{"compound": "CoCs2F6K", "space_group": "Immm", "method": "r2SCAN+U shifted to the HSE06 gap", "energy at which direct absorption first reaches 10 per micrometre [eV]": 5.26, "linear absorption coefficient (direct transitions, 589 nm) [per μm]": 0.00, "theoretical maximum power conversion efficiency of a 0.5 μm thick solar cell from direct absorption [%]": 0.0}
{"compound": "Ca3Al2Si3O12", "space_group": "Ia-3d", "method": "r2SCAN shifted to the HSE06 gap", "energy at which direct absorption first reaches 10 per micrometre [eV]": 8.43, "linear absorption coefficient (direct transitions, 589 nm) [per μm]": 0.00, "theoretical maximum power conversion efficiency of a 0.5 μm thick solar cell from direct absorption [%]": 0.0}
{"compound": "CsH6IrRb2", "space_group": "Fm-3m", "method": "r2SCAN shifted to the HSE06 gap with spin–orbit coupling", "energy at which direct absorption first reaches 10 per micrometre [eV]": 5.15, "linear absorption coefficient (direct transitions, 589 nm) [per μm]": 0.00, "theoretical maximum power conversion efficiency of a 0.5 μm thick solar cell from direct absorption [%]": 0.0}
{"compound": "Li6O6Os", "space_group": "R-3", "method": "r2SCAN shifted to the HSE06 gap", "energy at which direct absorption first reaches 10 per micrometre [eV]": 1.48, "theoretical maximum power conversion efficiency of a 0.5 μm thick solar cell from direct absorption [%]": 24.5}
{"compound": "Li4Am(BO3)2", "space_group": "P42/mnm", "method": "r2SCAN shifted to the HSE06 gap", "energy at which direct absorption first reaches 10 per micrometre [eV]": 0.53, "theoretical maximum power conversion efficiency of a 0.5 μm thick solar cell from direct absorption [%]": 16.3}
{"compound": "O7P2Se", "space_group": "Pa-3", "method": "r2SCAN shifted to the HSE06 gap", "energy at which direct absorption first reaches 10 per micrometre [eV]": 4.99, "linear absorption coefficient (direct transitions, 589 nm) [per μm]": 0.00, "theoretical maximum power conversion efficiency of a 0.5 μm thick solar cell from direct absorption [%]": 0.0}
{"compound": "BaMnF6", "space_group": "Fm-3m", "method": "r2SCAN+U shifted to the HSE06 gap", "energy at which direct absorption first reaches 10 per micrometre [eV]": 6.62, "linear absorption coefficient (direct transitions, 589 nm) [per μm]": 0.00, "theoretical maximum power conversion efficiency of a 0.5 μm thick solar cell from direct absorption [%]": 0.0}
{"compound": "O12Sc2Si3Sr3", "space_group": "Ia-3d", "method": "r2SCAN shifted to the HSE06 gap", "energy at which direct absorption first reaches 10 per micrometre [eV]": 6.96, "linear absorption coefficient (direct transitions, 589 nm) [per μm]": 0.00, "theoretical maximum power conversion efficiency of a 0.5 μm thick solar cell from direct absorption [%]": 0.0}